Simulation summary

Formula	Symmetry	System	Functional	Remark	Result
ScNi$_2$Zn$_{10}$	P$\bar{1}$, no. 2	$\mathrm{Sc_{Ni}}^{0}$ defect (site 2 of 2), 26-atom cell, from the pure elements	DFT-PBEsol	-	formation energy 1.04 eV
Ca3GaN	Pm-3m	neutral N vacancy, 35-atom cell	DFT-PBEsol	-	density of states within about 0.4 eV of the Fermi level 0.719 states/eV per atom
Sc4Ru3Ga	R-3m	-	DFT-HSE06	-	density of states within about 0.2 eV of the Fermi level 0.444 states/eV per atom
FePt$_5$Zn$_4$	P4/mmm, no. 123	(110) slab, 6.0 Å film	r2SCAN+rVV10	-	largest spin moment on one atom 3.500 μB
ordered Cd$_{0.5}$Hg$_{0.5}$S	P3m1, no. 156	(11$\bar{2}$0) slab, 4.1 Å film	HSE12s	-	calculated smallest direct gap 2.757 eV
ScSiSe$_3$	-	$\mathrm{Ge_{Si}}$ defect in a sheet, 1 in 8	DFT-HSE06	-	ionization energy 6.77 eV
Tl$_2$HfSe$_3$	P2$_1$/m, no. 11	free-standing 2D crystal, 2 layers	rVV10	-	hole mass (harmonic mean over directions) 0.492 m_e
ordered FeGe$_{0.5}$Si$_{0.5}$	P4/mmm, no. 123	(110) slab, 3.9 Å film	DFT-HSE06	-	calculated band gap 0.00 eV
L12 Pt$_3$Sn	Pm$\bar{3}$m, no. 221	(111) slab, 9.3 Å film	mTASK	-	calculated band gap 0.00 eV
ScZr$_5$Zn$_4$	P4/mmm, no. 123	(110) slab, 9.2 Å film	DFT-HSE06	-	work function 3.79 eV
V$_2$MoSe$_6$	P$\bar{1}$, no. 2	-	r2SCAN+SOC	-	density of states within about 0.4 eV of the Fermi level 0.409 states/eV per atom
RbBaBr3	Pmmn	(100) surface, 7.3 Å film	HSE12s	-	electron affinity 1.40 eV
IrZn$_2$Ge	-	(0001) surface slab, about 8 Å thick (on the ordered crystal's own axes), with Cu for the outermost Zn	DFT-r2SCAN	-	calculated band gap 0.00 eV
ordered TiSnS$_{0.5}$Se$_{3.5}$	P1, no. 1	$\mathrm{Vac_{Se}}^{0}$ defect (site 4 of 5), 36-atom cell, from the pure elements	rVV10	-	formation energy 0.56 eV
BaPtZn	P$\bar{6}$m2, no. 187	(11$\bar{2}$0) slab, 8.8 Å film	DFT-r2SCAN	-	work function 2.75 eV
CuHg$_2$GaSe$_4$	I$\bar{4}$, no. 82	$\mathrm{Sn_{Ga}}$ defect, 1 in 5	DFT-r2SCAN	-	substitution energy 1.40 eV
NbMo$_3$Se$_4$Te$_4$	P3m1, no. 156	$\mathrm{Cr_{Mo}}$ defect (next to 6 Se), 1 in 9	DFT-r2SCAN	doubtful: it includes the strain energy of another functional's geometry	substitution energy 0.69 eV
Ni$_3$Sn$_2$Sb	Cmcm, no. 63	-	HISS	-	density of states within about 0.4 eV of the Fermi level 0.331 states/eV per atom
NbWCrMn	F-43m	-	SOGGA	-	density of states within about 0.4 eV of the Fermi level 0.586 states/eV per atom
Sc$_5$Pd$_4$Al	-	(101) surface slab, about 10 Å thick ({510} on the underlying cubic axes), with Au for the outermost Pd	DFT-r2SCAN	-	work function 3.73 eV
Fr4TeO5	I4	Ta substituting for Te, 1 in 4	r2SCAN+D3(BJ)-ATM	-	net spin moment of the cell 1 μB
ScHf$_2$Zn$_9$	C2/m, no. 12	$\mathrm{Ga_{Zn}}$ defect (site 2 of 3), 1 in 27	DFT-HSE06	-	density of states within about 0.4 eV of the Fermi level 0.491 states/eV per atom
Cs$_2$CeIBr$_5$	Cm, no. 8	-	DFT-PBEsol	-	formation energy -1.85 eV/atom
Fe$_2$O$_3$	-	(100) surface slab, about 10 Å thick, with V for the outermost Fe	DFT-r2SCAN	doubtful	electron affinity 4.69 eV